First-principles data

SrFeAlSe4 [P4/nbm], at 1 GPa
functional: rSCAN
calculated Eg: 0.59 eV

monoclinic N [#15]
functional: LDA
average electron effective mass: 2.32 m_0

Al2O3 [Pnma]
functional: HSE
calculated Eg (direct): 5.533 eV
expt.: Al2O3 (sapphire, R-3c): band gap = 8.86 eV (perpendicular orientation)

monoclinic Ca₂N₂S [#15]
functional: SCAN
electronic density of states near the Fermi level (within about 0.2 eV): 0.477 states/eV per atom

K2WCl4I2 [I4/mmm]
functional: GGA-PBEsol
E_f: -1.16 eV/atom

tetragonal Np₂Rh₂Sn [#127], uniaxially strained by +3% along [001]
functional: r²SCAN
electronic density of states near the Fermi level (within about 0.2 eV): 0.913 states/eV per atom
spin polarization near EF: 49.21 %
highest spin magnetic moment among all atomic sites: 3.361 μB
energy difference ΔE with respect to the unstrained lattice: 4.882 meV/atom
uniaxial normal stress (compression negative): 2.533 GPa

BaZrSe3 [I4/mcm]
functional: GGA-PBEsol
K0: 64 GPa

KHF2 [P63/mmc]
functional: GGA-PBEsol
calculated Eg (direct): 6.720 eV

monoclinic CuGd₂Zn₂ [#12]
functional: GGA-PBEsol
electronic density of states near the Fermi level (within about 0.2 eV): 0.934 states/eV per atom
spin polarization near EF: -6.24 %
Voigt–Reuss–Hill shear modulus: 20.40 GPa
Young's modulus (Voigt–Reuss–Hill average): 55.70 GPa
highest spin magnetic moment among all atomic sites: 7.088 μB
Poisson's ratio (Hill): 0.365

orthorhombic FeHf₂Si [#63]
functional: MACE-MPA-0 (machine-learned potential)
Voigt–Reuss–Hill shear modulus: 69.54 GPa
Young's modulus (Voigt–Reuss–Hill average): 176.1 GPa
Poisson's ratio (Hill): 0.266
longitudinal wave velocity of the polycrystalline aggregate: 4.393 km s⁻¹
transverse acoustic velocity vT in polycrystalline form: 2.480 km s⁻¹
Debye temperature (elastic): 324.6 K

tetragonal Co₂HfIn₂Ir₂Zr [#115]
functional: LDA
minimum optical phonon frequency ω_min at the Γ point (imaginary modes negative): 80.18 cm⁻¹

PoBiBr [P3m1], +2% uniaxial strain along [11-20]
functional: optB88-vdW
average electron effective mass: 0.13 m_0

hexagonal BiGeRb [#186]
functional: SevenNet-0 (machine-learned potential)
minimum optical phonon frequency ω_min at the Γ point (imaginary modes negative): 20.47 cm⁻¹

Hf2CoNiSi2Ge2 [P1], P1 order with 50% unlike pairs
functional: GGA-PBEsol
E_f: -0.57 eV/atom

CaPbCl4 [C2/m]
functional: rev-vdW-DF2
average electron effective mass: 0.93 m_0

tetragonal CoFeGa [#107]
functional: HSE
calculated Eg: 0.00 eV

InGa7Te2Se6 [P3m1]
functional: HSE06+D3
calculated Eg (direct): 0.837 eV

monoclinic AlAs₂In₃N₂ [#6]
functional: r²SCAN
remark: doubtful: a label or description may not fit the structure that was computed
In-site bond distance averaged over the first neighbor shell: 2.349 Å

tetragonal Au₄RuSc₅ [#123]
functional: GGA-PBEsol
volume per atom: 18.2 Å^3/atom

trigonal H₆MgPbSr [#156]
functional: GGA-PBEsol
lowest photon energy hν with α ≥ 10 μm⁻¹: 2.603 eV
589 nm reflectivity: 31.85 %
real refractive index (589 nm): 3.587
k (589 nm): 0.108
real refractive index (193 nm): 1.479
k (193 nm): 1.777

tetragonal Br₆Cs₂HgPd [#139]
functional: DD-r²SCANH
calculated Eg (direct): 2.695 eV
median energy of optical transitions: 6.178 eV

monoclinic O₅TiZr₄ [#12]
functional: mBEEF
electronic density of states near the Fermi level (within about 0.2 eV): 0.193 states/eV per atom

monoclinic Ba₅MgSTe₅ [#8]
functional: r²SCAN
harmonic average of the effective mass of holes over crystal directions: 0.521 m_0

tetragonal Ge₂TaV₂ [#127], uniaxially strained by +2% along [100]
functional: optPBE-vdW
calculated Eg: 0.00 eV